Simulation summary

Mn₂Hg₅ (P4/mbm), (100) facet, film 4.9 angstroms in thickness; r2SCAN+rVV10; vacuum work function 4.19 eV
Cu5In (P-62m), (10-10) surface, 4.0 Å film; DFT (PBEsol); vacuum work function 4.41 eV
NbMo₂Se₄Te₂, W(Mo) (next to 6 Se) in a sheet, sublattice concentration 1/6; AM05 (remark: doubtful: the cells may differ in a second way, such as a distortion that only some of them made, so their differences needn't come from the stated change); vacuum work function 5.21 eV
ScHfZnIn (P4mm), (110) surface, 6.7 Å film; DFT (PBEsol); vacuum work function 3.94 eV
LuCuIn (P-62m), (10-10) surface, 18.9 Å film; DFT (r2SCAN); vacuum work function 3.60 eV
Mo2Ru4CuAl (R-3m), (11-20) surface, 4.3 Å film; hybrid DFT (HSE06); vacuum work function 4.85 eV
Nb₂Ni₂GeSi (Pmc2₁), (010) facet, film 14.2 angstroms in thickness; HSE12s; vacuum work function 4.11 eV
Ir₃Pt (R3̄m), (112̄0) facet, film 6.8 angstroms in thickness; DFT (r2SCAN); vacuum work function 4.94 eV
TiPo (P6₃/mmc), (112̄0) facet, film 9.3 angstroms in thickness; rev-vdW-DF2; vacuum work function 4.01 eV
Mg2Cu (Fddd), (010) surface, 8.9 Å film; DFT (PBEsol); vacuum work function 3.75 eV
Pd₂InSb (P2₁/c), (100) facet, film 7.9 angstroms in thickness; DFT (PBEsol); vacuum work function 4.41 eV
CoCuSn₆ (R3̄), (101̄0) facet, film 7.0 angstroms in thickness; hybrid DFT (HSE06); vacuum work function 4.20 eV
CaAgCuSi₂ (I4̄m2), (100) facet, film 4.1 angstroms in thickness; AM05; vacuum work function 3.38 eV
La₂Cu₂O₅ (C2/m), (100) facet, film 12.2 angstroms in thickness; DFT (PBEsol) (remark: doubtful); vacuum work function 4.49 eV
FePt₂Ga (I4/mmm), (100) facet, film 5.8 angstroms in thickness; DFT (PBEsol); vacuum work function 5.02 eV
BaMgPt₂Al (I4̄m2), (100) facet, film 4.3 angstroms in thickness; rVV10; vacuum work function 2.92 eV
CoC4N2H8O4 (C2/m), sheet, 1 layer; SOGGA; vacuum work function 4.23 eV
CrPd₄ (I4/m), (001) facet, film 3.9 angstroms in thickness; DFT (r2SCAN) (remark: not the ground state); vacuum work function 4.80 eV
Mg3RuPd2Sn3 (P-62m), (10-10) surface, 6.6 Å film; vdW-DF2; vacuum work function 4.48 eV
MgPdAuZn, (110) slab, around 13 Å in thickness; DFT (PBEsol); vacuum work function 4.41 eV
Fe₅Pt₄Pd (P4/mmm), (110) facet, film 3.8 angstroms in thickness; hybrid DFT (HSE06) (remark: doubtful: the cells may be in different spin or electronic states, so their differences needn't come from the stated change); vacuum work function 4.86 eV
RuAl₆Si₂ (P6̄2m), (101̄0) facet, film 17.5 angstroms in thickness; HISS; vacuum work function 3.87 eV
ScRhAs (P6̄2m), (101̄0) facet, film 22.7 angstroms in thickness; DFT (PBEsol); vacuum work function 3.55 eV
Co₃PtNi₂ (P3m1), (112̄0) facet, film 3.8 angstroms in thickness; DFT (PBEsol); vacuum work function 4.81 eV
Ti₂RhSi₂ (P4/mbm), (100) facet, film 6.1 angstroms in thickness; hybrid DFT (HSE06); vacuum work function 4.15 eV
YPd2Ge2 (I4/mmm), (100) surface, 4.2 Å film; r2SCAN+SOC; vacuum work function 4.51 eV
Pt₃Pd₂, (110) slab, parent-cubic {100} orientation, with a thickness of about 8 Å; DFT (PBEsol); vacuum work function 5.50 eV
NiAu5In4 (C2/m), (110) surface, 11.8 Å film; SG4; vacuum work function 4.19 eV
V3Mo (Fm-3m), (110) surface, 8.5 Å film; MGGAC; vacuum work function 4.88 eV
LaIr₂Al₂, (100) slab, approximately 8 Å thick, indexed in the unit cell of the ordered structure; DFT (PBEsol); vacuum work function 4.05 eV
CaAg₂GeSi (I4mm), (100) facet, film 6.4 angstroms in thickness; DFT (PBEsol); vacuum work function 4.08 eV
VAu (P2₁/m), (100) facet, film 10.9 angstroms in thickness; HISS; vacuum work function 4.05 eV